{"formula": "BaNi2S4", "sg": "P21/m", "case": "electrons", "xc": "r²SCAN + SOC", "remark": "The undoped crystal's own electrons and holes change the coefficient by 10 μV/K or more up to 10¹⁸ per cm³ at 600 K and up to 10¹⁹ at 900 K, and the second set's often at heavier doping and lower temperature too. Those values hang on the gap, and on giving electrons and holes the same relaxation time. r2SCAN usually makes a gap too narrow. HSE06 gives these bands a gap of 1.95 eV", "S (300 K, doping 1e+18 cm⁻³) [uV/K]": -604, "S (300 K, doping 1e+19 cm⁻³) [uV/K]": -407, "S (300 K, doping 1e+20 cm⁻³) [uV/K]": -217, "S (300 K, doping 1e+21 cm⁻³) [uV/K]": -58}